DFT results

DFT-r2SCAN run on tetragonal ZnInGaGeN4 [I-4], temperature: 300 finished: lattice thermal conductivity in its best direction at 300 K by the Boltzmann equation in r2SCAN = 59.49 W/(m K), mean lattice thermal conductivity with one isotope of each element at 300 K by the Boltzmann equation in r2SCAN = 61.05 W/(m K), share of the heat-carrying phonons' scattering that is by four-phonon collisions at 300 K by the Boltzmann equation in r2SCAN = 3.7 %, free path beyond which half of the heat is carried at 300 K by the Boltzmann equation in r2SCAN = 257.0 nm, lattice thermal conductivity along a at 300 K by the Boltzmann equation in r2SCAN = 59.49 W/(m K), lattice thermal conductivity along b at 300 K by the Boltzmann equation in r2SCAN = 59.49 W/(m K)
r²SCAN+rVV10 run on CuAu-ordered InAlAs2 [P-4m2], temperature: 300 finished: lattice thermal conductivity in its best direction at 300 K by the Boltzmann equation in r2SCAN = 26.98 W/(m K), mean lattice thermal conductivity with one isotope of each element at 300 K by the Boltzmann equation in r2SCAN = 24.74 W/(m K), share of the heat-carrying phonons' scattering that is by four-phonon collisions at 300 K by the Boltzmann equation in r2SCAN = 13.9 %, free path beyond which half of the heat is carried at 300 K by the Boltzmann equation in r2SCAN = 200.8 nm, lattice thermal conductivity along a at 300 K by the Boltzmann equation in r2SCAN = 26.98 W/(m K), lattice thermal conductivity along b at 300 K by the Boltzmann equation in r2SCAN = 26.98 W/(m K)
DFT-r2SCAN run on delafossite CuAlO2 [R-3m], temperature: 300 finished: lattice thermal conductivity in its best direction at 300 K by the Boltzmann equation in r2SCAN = 74.93 W/(m K), mean lattice thermal conductivity with one isotope of each element at 300 K by the Boltzmann equation in r2SCAN = 63.36 W/(m K), share of the heat-carrying phonons' scattering that is by four-phonon collisions at 300 K by the Boltzmann equation in r2SCAN = 8.9 %, free path beyond which half of the heat is carried at 300 K by the Boltzmann equation in r2SCAN = 83.5 nm, lattice thermal conductivity along c at 300 K by the Boltzmann equation in r2SCAN = 74.93 W/(m K); vs experimental value: thermal conductivity 3.5 W/(m K) (delafossite, 298 K)
r²SCAN+rVV10 run on tetragonal Cd4BeTe5 [I-4] finished: lattice thermal conductivity in its best direction at 300 K by the Boltzmann equation in r2SCAN = 3.84 W/(m K)
DFT-r2SCAN run on CdZnTeS [Pmm2], temperature: 300 finished: lattice thermal conductivity in its best direction at 300 K by the Boltzmann equation in r2SCAN = 7.59 W/(m K), mean lattice thermal conductivity with one isotope of each element at 300 K by the Boltzmann equation in r2SCAN = 7.04 W/(m K), share of the heat-carrying phonons' scattering that is by four-phonon collisions at 300 K by the Boltzmann equation in r2SCAN = 24.5 %, free path beyond which half of the heat is carried at 300 K by the Boltzmann equation in r2SCAN = 100.9 nm, lattice thermal conductivity along a at 300 K by the Boltzmann equation in r2SCAN = 7.34 W/(m K), lattice thermal conductivity along b at 300 K by the Boltzmann equation in r2SCAN = 7.59 W/(m K)
DFT-r2SCAN run on cubic Ca6Sn2NH [Fm-3m], temperature: 300 finished: lattice thermal conductivity in its best direction at 300 K by the Boltzmann equation in r2SCAN = 3.79 W/(m K), mean lattice thermal conductivity with one isotope of each element at 300 K by the Boltzmann equation in r2SCAN = 3.86 W/(m K), share of the heat-carrying phonons' scattering that is by four-phonon collisions at 300 K by the Boltzmann equation in r2SCAN = 14.6 %, free path beyond which half of the heat is carried at 300 K by the Boltzmann equation in r2SCAN = 28.1 nm, lattice thermal conductivity along a at 300 K by the Boltzmann equation in r2SCAN = 3.79 W/(m K), lattice thermal conductivity along b at 300 K by the Boltzmann equation in r2SCAN = 3.79 W/(m K)
DFT-r2SCAN run on rhombohedral NaIO3 [R3c], temperature: 300 finished: lattice thermal conductivity in its best direction at 300 K by the Boltzmann equation in r2SCAN = 1.21 W/(m K), mean lattice thermal conductivity with one isotope of each element at 300 K by the Boltzmann equation in r2SCAN = 1.19 W/(m K), share of the heat-carrying phonons' scattering that is by four-phonon collisions at 300 K by the Boltzmann equation in r2SCAN = 16.0 %, free path beyond which half of the heat is carried at 300 K by the Boltzmann equation in r2SCAN = 7.2 nm, lattice thermal conductivity along a at 300 K by the Boltzmann equation in r2SCAN = 1.18 W/(m K), lattice thermal conductivity along b at 300 K by the Boltzmann equation in r2SCAN = 1.18 W/(m K)
r²SCAN+rVV10 run on BiInSe [Pnma], temperature: 300 finished: lattice thermal conductivity in its best direction at 300 K by the Boltzmann equation in r2SCAN = 5.35 W/(m K), mean lattice thermal conductivity with one isotope of each element at 300 K by the Boltzmann equation in r2SCAN = 3.14 W/(m K), share of the heat-carrying phonons' scattering that is by four-phonon collisions at 300 K by the Boltzmann equation in r2SCAN = 10.2 %, free path beyond which half of the heat is carried at 300 K by the Boltzmann equation in r2SCAN = 65.0 nm, lattice thermal conductivity along a at 300 K by the Boltzmann equation in r2SCAN = 2.48 W/(m K), lattice thermal conductivity along b at 300 K by the Boltzmann equation in r2SCAN = 5.35 W/(m K)
DFT-r2SCAN run on monoclinic Na2AgAl3Se6 [C2/c], temperature: 300 finished: lattice thermal conductivity in its best direction at 300 K by the Boltzmann equation in r2SCAN = 0.60 W/(m K), mean lattice thermal conductivity with one isotope of each element at 300 K by the Boltzmann equation in r2SCAN = 0.49 W/(m K), share of the heat-carrying phonons' scattering that is by four-phonon collisions at 300 K by the Boltzmann equation in r2SCAN = 23.0 %, free path beyond which half of the heat is carried at 300 K by the Boltzmann equation in r2SCAN = 3.8 nm, lattice thermal conductivity along a at 300 K by the Boltzmann equation in r2SCAN = 0.60 W/(m K), lattice thermal conductivity along b at 300 K by the Boltzmann equation in r2SCAN = 0.53 W/(m K)
DFT-r2SCAN run on cubic Cd3ZnSe4 [P-43m], temperature: 300 finished: lattice thermal conductivity in its best direction at 300 K by the Boltzmann equation in r2SCAN = 5.58 W/(m K), mean lattice thermal conductivity with one isotope of each element at 300 K by the Boltzmann equation in r2SCAN = 5.65 W/(m K), share of the heat-carrying phonons' scattering that is by four-phonon collisions in r2SCAN at 300 K = 25 %, free path beyond which half of the heat is carried at 300 K by the Boltzmann equation in r2SCAN = 126.4 nm, lattice thermal conductivity along a at 300 K by the Boltzmann equation in r2SCAN = 5.58 W/(m K), lattice thermal conductivity along b at 300 K by the Boltzmann equation in r2SCAN = 5.58 W/(m K)
DFT-r2SCAN run on CsSrBi [P4/nmm], temperature: 300 finished: lattice thermal conductivity in its best direction at 300 K by the Boltzmann equation in r2SCAN = 0.91 W/(m K), mean lattice thermal conductivity with one isotope of each element at 300 K by the Boltzmann equation in r2SCAN = 0.77 W/(m K), share of the heat-carrying phonons' scattering that is by four-phonon collisions at 300 K by the Boltzmann equation in r2SCAN = 20.1 %, free path beyond which half of the heat is carried at 300 K by the Boltzmann equation in r2SCAN = 8.3 nm, lattice thermal conductivity along a at 300 K by the Boltzmann equation in r2SCAN = 0.91 W/(m K), lattice thermal conductivity along b at 300 K by the Boltzmann equation in r2SCAN = 0.91 W/(m K)
DFT-r2SCAN run on La3Cu3Sb4 [I-43d] finished: lattice thermal conductivity in its best direction at 300 K by the Boltzmann equation in r2SCAN = 2.65 W/(m K)
DFT-r2SCAN run on monoclinic Ag5Mn4Ga5CrTe15 [Cm], temperature: 300 (remark: without scattering by spins) finished: lattice thermal conductivity in its best direction at 300 K by the Boltzmann equation in r2SCAN = 1.33 W/(m K), mean lattice thermal conductivity with one isotope of each element at 300 K by the Boltzmann equation in r2SCAN = 1.19 W/(m K), lattice thermal conductivity along a at 300 K by the Boltzmann equation in r2SCAN = 1.32 W/(m K), lattice thermal conductivity along b at 300 K by the Boltzmann equation in r2SCAN = 0.93 W/(m K), lattice thermal conductivity along c at 300 K by the Boltzmann equation in r2SCAN = 1.31 W/(m K)
DFT-r2SCAN run on tetragonal PtSe [P42/m], temperature: 300 finished: lattice thermal conductivity in its best direction at 300 K by the Boltzmann equation in r2SCAN = 18.12 W/(m K), mean lattice thermal conductivity with one isotope of each element at 300 K by the Boltzmann equation in r2SCAN = 17.20 W/(m K), share of the heat-carrying phonons' scattering that is by four-phonon collisions in r2SCAN at 300 K = 13 %, free path beyond which half of the heat is carried at 300 K by the Boltzmann equation in r2SCAN = 207.4 nm, lattice thermal conductivity along a at 300 K by the Boltzmann equation in r2SCAN = 18.12 W/(m K), lattice thermal conductivity along b at 300 K by the Boltzmann equation in r2SCAN = 18.12 W/(m K)
DFT-r2SCAN run on cubic MgPo [F-43m], temperature: 300 finished: lattice thermal conductivity in its best direction at 300 K by the Boltzmann equation in r2SCAN = 10.25 W/(m K), mean lattice thermal conductivity with one isotope of each element at 300 K by the Boltzmann equation in r2SCAN = 10.27 W/(m K), share of the heat-carrying phonons' scattering that is by four-phonon collisions at 300 K by the Boltzmann equation in r2SCAN = 22.3 %, free path beyond which half of the heat is carried at 300 K by the Boltzmann equation in r2SCAN = 419.7 nm, lattice thermal conductivity along a at 300 K by the Boltzmann equation in r2SCAN = 10.25 W/(m K), lattice thermal conductivity along b at 300 K by the Boltzmann equation in r2SCAN = 10.25 W/(m K)
DFT-r2SCAN run on orthorhombic YScO3 [Ibca] finished: lattice thermal conductivity in its best direction at 300 K by the Boltzmann equation in r2SCAN = 7.70 W/(m K)
DFT-r2SCAN run on tetragonal Tl2Sr2Pb2Mg3Ge4S16 [I-42d], temperature: 300 finished: lattice thermal conductivity in its best direction at 300 K by the Boltzmann equation in r2SCAN = 0.45 W/(m K), mean lattice thermal conductivity with one isotope of each element at 300 K by the Boltzmann equation in r2SCAN = 0.42 W/(m K), share of the heat-carrying phonons' scattering that is by four-phonon collisions at 300 K by the Boltzmann equation in r2SCAN = 26.2 %, free path beyond which half of the heat is carried at 300 K by the Boltzmann equation in r2SCAN = 18.0 nm, lattice thermal conductivity along a at 300 K by the Boltzmann equation in r2SCAN = 0.45 W/(m K), lattice thermal conductivity along b at 300 K by the Boltzmann equation in r2SCAN = 0.45 W/(m K)
DFT-r2SCAN run on half-Heusler ZrNiSn [F-43m] finished: lattice thermal conductivity in its best direction at 300 K by the Boltzmann equation in r2SCAN = 17.89 W/(m K)
DFT-r2SCAN run on Sr2HfO4 [Pbca], temperature: 300 finished: lattice thermal conductivity in its best direction at 300 K by the Boltzmann equation in r2SCAN = 2.06 W/(m K), mean lattice thermal conductivity with one isotope of each element at 300 K by the Boltzmann equation in r2SCAN = 1.91 W/(m K), share of the heat-carrying phonons' scattering that is by four-phonon collisions at 300 K by the Boltzmann equation in r2SCAN = 17.8 %, free path beyond which half of the heat is carried at 300 K by the Boltzmann equation in r2SCAN = 3.9 nm, lattice thermal conductivity along a at 300 K by the Boltzmann equation in r2SCAN = 2.02 W/(m K), lattice thermal conductivity along b at 300 K by the Boltzmann equation in r2SCAN = 2.06 W/(m K)
DFT-r2SCAN run on tetragonal CuAu2TaTe4 [P-42m], temperature: 300 finished: lattice thermal conductivity in its best direction at 300 K by the Boltzmann equation in r2SCAN = 2.32 W/(m K), mean lattice thermal conductivity with one isotope of each element at 300 K by the Boltzmann equation in r2SCAN = 2.21 W/(m K), share of the heat-carrying phonons' scattering that is by four-phonon collisions at 300 K by the Boltzmann equation in r2SCAN = 13.6 %, free path beyond which half of the heat is carried at 300 K by the Boltzmann equation in r2SCAN = 138.4 nm, lattice thermal conductivity along a at 300 K by the Boltzmann equation in r2SCAN = 2.15 W/(m K), lattice thermal conductivity along b at 300 K by the Boltzmann equation in r2SCAN = 2.15 W/(m K)
r²SCAN+rVV10 run on Ba2SbI [R-3m], temperature: 300 finished: lattice thermal conductivity in its best direction at 300 K by the Boltzmann equation in r2SCAN = 1.87 W/(m K), mean lattice thermal conductivity with one isotope of each element at 300 K by the Boltzmann equation in r2SCAN = 1.66 W/(m K), share of the heat-carrying phonons' scattering that is by four-phonon collisions at 300 K by the Boltzmann equation in r2SCAN = 18.0 %, free path beyond which half of the heat is carried at 300 K by the Boltzmann equation in r2SCAN = 16.0 nm, lattice thermal conductivity along a at 300 K by the Boltzmann equation in r2SCAN = 1.87 W/(m K), lattice thermal conductivity along b at 300 K by the Boltzmann equation in r2SCAN = 1.87 W/(m K)
DFT-r2SCAN run on orthorhombic Cs2VSbO6 [Pnma], temperature: 300 finished: lattice thermal conductivity in its best direction at 300 K by the Boltzmann equation in r2SCAN = 2.49 W/(m K), mean lattice thermal conductivity with one isotope of each element at 300 K by the Boltzmann equation in r2SCAN = 1.32 W/(m K), share of the heat-carrying phonons' scattering that is by four-phonon collisions at 300 K by the Boltzmann equation in r2SCAN = 14.3 %, free path beyond which half of the heat is carried at 300 K by the Boltzmann equation in r2SCAN = 5.8 nm, lattice thermal conductivity along a at 300 K by the Boltzmann equation in r2SCAN = 0.90 W/(m K), lattice thermal conductivity along b at 300 K by the Boltzmann equation in r2SCAN = 2.49 W/(m K)
r²SCAN+rVV10 run on tetragonal BeGeN2 [P-4m2], temperature: 300 finished: lattice thermal conductivity in its best direction at 300 K by the Boltzmann equation in r2SCAN = 147.88 W/(m K), mean lattice thermal conductivity with one isotope of each element at 300 K by the Boltzmann equation in r2SCAN = 171.00 W/(m K), share of the heat-carrying phonons' scattering that is by four-phonon collisions at 300 K by the Boltzmann equation in r2SCAN = 2.0 %, free path beyond which half of the heat is carried at 300 K by the Boltzmann equation in r2SCAN = 150.6 nm, lattice thermal conductivity along a at 300 K by the Boltzmann equation in r2SCAN = 147.88 W/(m K), lattice thermal conductivity along b at 300 K by the Boltzmann equation in r2SCAN = 147.88 W/(m K)
DFT-r2SCAN run on tetragonal Zn2AuInSn2Te8 [P-4], temperature: 300 finished: lattice thermal conductivity in its best direction at 300 K by the Boltzmann equation in r2SCAN = 0.88 W/(m K), mean lattice thermal conductivity with one isotope of each element at 300 K by the Boltzmann equation in r2SCAN = 0.84 W/(m K), share of the heat-carrying phonons' scattering that is by four-phonon collisions at 300 K by the Boltzmann equation in r2SCAN = 19.9 %, free path beyond which half of the heat is carried at 300 K by the Boltzmann equation in r2SCAN = 34.7 nm, lattice thermal conductivity along a at 300 K by the Boltzmann equation in r2SCAN = 0.88 W/(m K), lattice thermal conductivity along b at 300 K by the Boltzmann equation in r2SCAN = 0.88 W/(m K)
r²SCAN+rVV10 run on tetragonal Si2CS2 [I-4m2], temperature: 300 finished: lattice thermal conductivity in its best direction at 300 K by the Boltzmann equation in r2SCAN = 143.39 W/(m K), mean lattice thermal conductivity with one isotope of each element at 300 K by the Boltzmann equation in r2SCAN = 104.06 W/(m K), share of the heat-carrying phonons' scattering that is by four-phonon collisions at 300 K by the Boltzmann equation in r2SCAN = 6.0 %, free path beyond which half of the heat is carried at 300 K by the Boltzmann equation in r2SCAN = 160.8 nm, lattice thermal conductivity along a at 300 K by the Boltzmann equation in r2SCAN = 143.39 W/(m K), lattice thermal conductivity along b at 300 K by the Boltzmann equation in r2SCAN = 143.39 W/(m K)
DFT-r2SCAN run on CeCmO4 [I41/amd], temperature: 300 (remark: without scattering by spins) finished: lattice thermal conductivity in its best direction at 300 K by the Boltzmann equation in r2SCAN = 10.50 W/(m K), mean lattice thermal conductivity with one isotope of each element at 300 K by the Boltzmann equation in r2SCAN = 10.19 W/(m K), lattice thermal conductivity along a at 300 K by the Boltzmann equation in r2SCAN = 10.03 W/(m K), lattice thermal conductivity along b at 300 K by the Boltzmann equation in r2SCAN = 10.03 W/(m K), lattice thermal conductivity along c at 300 K by the Boltzmann equation in r2SCAN = 10.50 W/(m K)
DFT-r2SCAN run on MgZnO2 [Pmc21], temperature: 300 finished: lattice thermal conductivity in its best direction at 300 K by the Boltzmann equation in r2SCAN = 38.80 W/(m K), mean lattice thermal conductivity with one isotope of each element at 300 K by the Boltzmann equation in r2SCAN = 35.56 W/(m K), share of the heat-carrying phonons' scattering that is by four-phonon collisions at 300 K by the Boltzmann equation in r2SCAN = 6.1 %, free path beyond which half of the heat is carried at 300 K by the Boltzmann equation in r2SCAN = 113.3 nm, lattice thermal conductivity along a at 300 K by the Boltzmann equation in r2SCAN = 38.80 W/(m K), lattice thermal conductivity along b at 300 K by the Boltzmann equation in r2SCAN = 28.15 W/(m K)
DFT-r2SCAN run on AlAsO4 [I-4] finished: lattice thermal conductivity in its best direction at 300 K by the Boltzmann equation in r2SCAN = 8.39 W/(m K)
DFT-r2SCAN run on monoclinic LaYO2(O2) [Cm] finished: lattice thermal conductivity in its best direction at 300 K by the Boltzmann equation in r2SCAN = 9.36 W/(m K)
DFT-r2SCAN run on CsBaSb [Pnma] finished: lattice thermal conductivity in its best direction at 300 K by the Boltzmann equation in r2SCAN = 1.07 W/(m K)
DFT-r2SCAN run on hexagonal ScNb3O6 [P6322], temperature: 300 finished: lattice thermal conductivity in its best direction at 300 K by the Boltzmann equation in r2SCAN = 33.37 W/(m K), mean lattice thermal conductivity with one isotope of each element at 300 K by the Boltzmann equation in r2SCAN = 26.16 W/(m K), share of the heat-carrying phonons' scattering that is by four-phonon collisions at 300 K by the Boltzmann equation in r2SCAN = 2.1 %, free path beyond which half of the heat is carried at 300 K by the Boltzmann equation in r2SCAN = 67.4 nm, lattice thermal conductivity along a at 300 K by the Boltzmann equation in r2SCAN = 33.37 W/(m K), lattice thermal conductivity along b at 300 K by the Boltzmann equation in r2SCAN = 33.37 W/(m K)
r²SCAN+rVV10 run on tetragonal Zn2SnP2Te [I-4m2], temperature: 300 finished: lattice thermal conductivity in its best direction at 300 K by the Boltzmann equation in r2SCAN = 22.38 W/(m K), mean lattice thermal conductivity with one isotope of each element at 300 K by the Boltzmann equation in r2SCAN = 20.38 W/(m K), share of the heat-carrying phonons' scattering that is by four-phonon collisions at 300 K by the Boltzmann equation in r2SCAN = 17.0 %, free path beyond which half of the heat is carried at 300 K by the Boltzmann equation in r2SCAN = 198.5 nm, lattice thermal conductivity along a at 300 K by the Boltzmann equation in r2SCAN = 22.38 W/(m K), lattice thermal conductivity along b at 300 K by the Boltzmann equation in r2SCAN = 22.38 W/(m K)